First-principles data

At the r²SCAN on HSE06 geometries level, an interstitial oxygen atom (O(i)) in 4H-silicon carbide in P63mc (4H polytype, charge -1, spin 1/2, about Cs symmetry, nucleus: C with 4 Si at 1.88 to 1.90 Å, 3.6 Å from the atom with the most spin) (remark: this charge is never the stable one; probably depends on the cell's size; in a test radical the isotropic part was over 25% off the all-electron value) shows a ¹³C isotropic hyperfine parameter a_iso of 30.7 MHz and a dipolar part of the ¹³C hyperfine interaction, (A∥ − A_iso)/2 of 0.31 MHz.